Calculated properties

- Ca3Fe2CuO6 (C2/m): PBEsol+SOC (remark: doubtful: it includes the strain energy of another functional's geometry) formation energy referenced to the P4/mmm phases of CaCuO2 and CaFeO2 -2.674 meV/atom